First-principles data

SevenNet-l3i5 (machine-learned potential) predicts that SrMgCuF<sub>8</sub> [Cm] (remark: doubtful: the cell and its end members may not have kept one structure) has a Mg<sub>2</sub>CuF<sub>8</sub>–Sr<sub>2</sub>CuF<sub>8</sub> mixing energy (C2/m endmembers as reference) of 36.03 meV atom⁻¹.